Q: What does DFT-r2SCAN give for Li3WO3F3 in R3?
A: The heat of formation is -2.81 eV atom⁻¹.